Calculated properties

Task: estimate the PBEsol result for In4Ga2P3SbAs2 (space group Cm).
Answer: energy of mixing ΔE_mix (reference states: In4Ga2P3Sb3 and In4Ga2P3As3, both in space group Cm) 10.47 meV/atom

Q: What does PBE+rVV10L give for In4Ga2P3Sb2As (space group Cm) (remark: doubtful: it includes the strain energy of another functional's geometry)?
A: The energy of mixing ΔE_mix (reference states: In4Ga2P3Sb3 and In4Ga2P3As3, both in space group Cm) is 8.380 meV/atom.